We ran DFT (r2SCAN) on a substitutional Sn impurity at the Sb site (Sn_{Sb}) (site 2 of 7) in trigonal ordered AlAs0.125Sb0.875 [#156] (substitution level 1/21) and found that its a-axis length is 4.304 angstrom, its c-axis lattice parameter is 28.55 angstrom, its avg. dopant–NN distance (4 neighbors) is 2.640 angstrom and its relative change in volume per atom is 0.052 %.

When a neutral vacant Se site (Va_{Se}) (site 1 of 4) in monoclinic MoVS2Se2 [#6] (24-site supercell, all Δμ = 0 relative to the elemental phases) is calculated with rVV10, the E_form is 1.62 eV.

When orthorhombic Sc-Ir compound Sc6Ir5 [#71] is calculated with DFT (PBEsol), the ΔEf is -0.93 eV per atom.

When tetragonal Ca4Sn2N (calcium tin nitride) [#141] is calculated with TM, the electronic DOS in a window of about ±0.4 eV centered on the Fermi energy is 0.481 states/eV per atom.

We ran HISS on a (010)-oriented surface of orthorhombic Mg-La-Pt-Pd compound Mg4La2PtPd [#38] (8.5 Å thick film) and found that its calculated band-gap energy is 0.00 eV.

When a (10-10) film of Ta-Co-Sn compound Ta2Co3Sn (slab thickness of about 13 Å, surface indexed in the ordered cell) is calculated with DFT (r2SCAN), the electronic DOS in a window of about ±0.2 eV centered on the Fermi energy is 1.159 states/eV per atom.

We ran SG4 on a (100)-oriented surface of monoclinic Ca-Cu-Al compound Ca3Cu2Al7 [#12] (9.0 Å thick film) (remark: doubtful: it includes the strain energy of another functional's geometry) and found that its specific surface energy is 1.16 J m-2.

When hexagonal Y-Au-Zn-Ga compound Y3AuZn2Ga3 [#189] is calculated with DFT (LDA), the electronic DOS in a window of about ±0.4 eV centered on the Fermi energy is 0.474 states/eV per atom.

We ran MACE-MPA-0 (machine-learned potential) on a (110)-oriented surface of cubic Ta-Mo-Ni-Al compound TaMoNiAl [#216] (10.8 Å thick film) and found that its specific surface energy is 1.90 J m-2.

We ran DFT (r2SCAN) on the (010) surface of Fe4Pd3Ni [C2/m] (6.8 Å film) (remark: doubtful) and found that its spin polarisation near the Fermi level is -60.15 %.

When a substitutional Ir impurity at the Ta site (Ir_{Ta}) in Ta2GaC MAX phase [#194] (substitution level 1/16) is calculated with DFT (r2SCAN) (remark: doubtful: it includes the strain energy of another functional's geometry), the substitution energy E_sub is 2.21 eV.

We ran DFT (PBEsol) on cubic Mn-Co-Pt-Al compound MnCoPtAl [#216] and found that its elastic stiffness coefficient c12 is 172.8 GPa, its elastic stiffness coefficient c44 is 126.3 GPa, its largest atomic spin magnetic moment is 3.360 Bohr magnetons, its Voigt-Reuss-Hill Poisson ratio ν_VRH is 0.318, its longitudinal wave speed cL in a polycrystal is 5.404 km s⁻¹ and its transverse wave speed cT in a polycrystalline solid is 2.791 km s⁻¹.

When the (10-10) surface of Y2PdAs2 [P63mc] (14.7 Å film) is calculated with v2-sregTM, the WF is 3.66 eV.

We ran hybrid DFT (HSE06) on hexagonal InAlS3 (indium aluminum sulfide) [#194] and found that its calculated largest energy gap near the Fermi level is 2.163 eV and its calculated HOMO-LUMO energy gap ΔEHL is 2.163 eV.

When tetragonal Zr4MoC4 (zirconium molybdenum carbide) [#87] is calculated with MACE-MPA-0 (machine-learned potential), the bulk elastic modulus is 225 GPa.

We ran HSEsol on Ti5GeSb2 [C2/c] and found that its electronic DOS in a window of about ±0.4 eV centered on the Fermi energy is 0.546 states/eV per atom.

When Cl substituting for Se in CsGaSe2 [C2/c] (1 in 16) is calculated with DFT (r2SCAN), the substitution energy E_sub is 0.32 eV.

We ran hybrid DFT (HSE06) on orthorhombic ordered Sn0.25Ge0.75Se0.75Te0.25 [#38] and found that its calculated band-gap energy is 0.58 eV.

When a substitutional In impurity at the Mg site (In_{Mg}) in tetragonal Mg-Hf-Zr compound MgHf2Zr [#99] (substitution level 1/9) is calculated with r2SCAN+SOC, the electronic DOS in a window of about ±0.4 eV centered on the Fermi energy is 0.869 states/eV per atom.

We ran DFT (PBEsol) on a neutral Ca antisite on the Pb site (Ca_{Pb}) in orthorhombic CaPbHf2O6 (calcium lead hafnium oxide) [#44] (simulation box of 40 atoms) and found that its calculated largest energy gap near the Fermi level is 3.465 eV and its calculated HOMO-LUMO energy gap ΔEHL is 3.465 eV.

When a (110)-oriented surface of cubic Cu-Au-Sn compound CuAuSn [#216] (6.4 Å thick film) is calculated with hybrid DFT (HSE06), the calculated band-gap energy is 0.00 eV.

We ran r2SCAN+rVV10 on TiRu3Al2 [Cmmm] and found that its electronic DOS in a window of about ±0.2 eV centered on the Fermi energy is 0.643 states/eV per atom.

When a neutral vacant In site (Va_{In}) in cubic Mg-In compound Mg7In [#225] (simulation box of 64 atoms) is calculated with hybrid DFT (HSE06) (remark: doubtful), the electronic DOS in a window of about ±0.4 eV centered on the Fermi energy is 0.354 states/eV per atom.

When a substitutional Li impurity at the Zn site (Li_{Zn}) in orthorhombic Y-Zn-Al compound Y2ZnAl [#38] (substitution level 1/6) is calculated with DFT (r2SCAN), the a-axis length is 4.453 angstrom, the unit-cell edge length b is 3.796 angstrom, the c-axis lattice parameter is 11.51 angstrom, the avg. dopant–NN distance (2 neighbors) is 2.751 angstrom and the relative change in volume per atom is 0.783 %.